Within DFT-r2SCAN, ZrSiS (space group P4/nmm) is found to have a density of 4.90 g/cm³, an energy above competing phases of -101 meV/atom, a cohesive energy of 5.79 eV/atom and a states at Fermi level of 0.12 per eV per atom. When it is measured, the density is 4.96 g/cm³ (tetragonal, calculated from X-ray cell).
Within DFT-r2SCAN, K$_{2}$PrSbS$_{4}$ (space group C2) is found to have a density of 3.51 g/cm³ and an energy above competing phases of 35 meV/atom.
Within DFT-r2SCAN, SrBeSiO(BO$_{3}$)$_{2}$ (space group R3) is found to have a density of 2.81 g/cm³, an energy above competing phases of 110 meV/atom and a cohesive energy of 6.42 eV/atom.
ReIrGeSi2 (space group Pbcn) was studied in DFT-r2SCAN, where its density equals 11.48 g/cm³, its energy above competing phases equals 23 meV/atom and its cohesive energy equals 5.98 eV/atom.
Within r²SCAN+U, the potassium titanium oxide K$_{2}$Ti$_{4}$O$_{9}$ (space group C2/m) is found to have a density of 3.43 g/cm³ and an energy above competing phases of 1 meV/atom.
Within DFT-r2SCAN, the mercury vanadium oxide Hg$_{3}$V$_{2}$O$_{6}$ (space group P$\bar{1}$) is found to have a density of 7.68 g/cm³, an energy above competing phases of 3 meV/atom and a cohesive energy of 4.24 eV/atom.
Within r²SCAN+rVV10, the scandium osmium telluride Sc$_{6}$OsTe$_{2}$ (space group P$\bar{6}$2m) is found to have a density of 6.01 g/cm³, an energy above competing phases of -10 meV/atom, a cohesive energy of 5.11 eV/atom and a states at Fermi level of 0.83 per eV per atom.
Within r²SCAN+rVV10, Te$_{3}$Se$_{3}$ (space group R$\bar{3}$) is found to have a density of 5.56 g/cm³, an energy above competing phases of 25 meV/atom and a cohesive energy of 2.59 eV/atom.
Within r²SCAN+rVV10, cristobalite-type BPO4 (space group I-4) is found to have a density of 2.85 g/cm³, an energy above competing phases of -182 meV/atom and a cohesive energy of 6.06 eV/atom. Experimentally, BPO4 (I-4) has a density of 2.76 g/cm³ (high-cristobalite type, flotation).
GeNb$_{2}$Te$_{4}$ (space group P2$_{1}$/c) was studied in r²SCAN+rVV10, where its density equals 6.90 g/cm³, its energy above competing phases equals -27 meV/atom and its cohesive energy equals 4.50 eV/atom.
the magnesium nickel manganese fluoride MgNiMnF$_{6}$ (space group Pna2$_{1}$) was studied in r²SCAN+U, where its density equals 4.04 g/cm³ and its energy above competing phases equals 8 meV/atom.
Y$_{3}$CN (space group Fddd) was studied in DFT-r2SCAN, where its density equals 5.04 g/cm³, its cohesive energy equals 5.94 eV/atom and its states at Fermi level equals 0.281 per eV per atom.
double perovskite CaFeTi$_{2}$O$_{6}$ was studied in r²SCAN+U, where its density equals 4.49 g/cm³ and its energy above competing phases equals 11 meV/atom.
Within DFT-r2SCAN, ScGeSbTe4 (space group Pnma) is found to have a density of 5.55 g/cm³, an energy above competing phases of 55 meV/atom and a cohesive energy of 3.32 eV/atom.
Within optB86b-vdW, the lanthanum magnesium antimonide LaMgSb$_{2}$ (space group Pbcm) is found to have a density of 5.84 g/cm³, an energy above competing phases of 55 meV/atom and a states at Fermi level of 0.17 per eV per atom.
Within DFT-r2SCAN, Zr3TiSbTe3 (space group P-6m2) is found to have a density of 7.21 g/cm³, an energy above competing phases of 81 meV/atom, a cohesive energy of 4.76 eV/atom and a states at Fermi level of 0.47 per eV per atom.
the scandium zirconium antimonide ScZrSb$_{2}$ (space group Pmma) was studied in r²SCAN+rVV10, where its density equals 6.19 g/cm³, its energy above competing phases equals 15 meV/atom, its cohesive energy equals 4.91 eV/atom and its states at Fermi level equals 0.46 per eV per atom.
Within DFT-r2SCAN, Mg₂PbN (space group P6₃/mmc, hexagonal) is found to have a density of 6.37 g/cm³, an energy above competing phases of 52 meV/atom, a cohesive energy of 3.31 eV/atom and a states at Fermi level of 0.31 per eV per atom.
InSiAsSe (space group R3m) was studied in r²SCAN+rVV10, where its density equals 4.76 g/cm³, its energy above competing phases equals 94 meV/atom and its cohesive energy equals 3.61 eV/atom.
Within r²SCAN+rVV10, LiSc$_{2}$HfO$_{2}$N$_{2}$ (space group R$\bar{3}$m) is found to have a density of 6.47 g/cm³, an energy above competing phases of 45 meV/atom, a cohesive energy of 6.70 eV/atom and a states at Fermi level of 0.11 per eV per atom.
Within r²SCAN+rVV10, the cadmium arsenide CdAs$_{4}$ (space group P4$_{1}$2$_{1}$2) is found to have a density of 5.67 g/cm³, an energy above competing phases of -1 meV/atom and a cohesive energy of 2.79 eV/atom.
the potassium barium antimonide KBaSb (space group P6$_{3}$/mmc) was studied in r²SCAN+rVV10, where its density equals 4.32 g/cm³ and its cohesive energy equals 3.01 eV/atom.
Within r²SCAN+rVV10, BaSbO$_{3}$ (space group R$\bar{3}$) is found to have a density of 6.73 g/cm³, an energy above competing phases of 37 meV/atom and a cohesive energy of 4.96 eV/atom.
Pt$_{2}$IrTeSe$_{5}$ (space group Pm) was studied in DFT-r2SCAN, where its density equals 8.79 g/cm³ and its cohesive energy equals 4.11 eV/atom.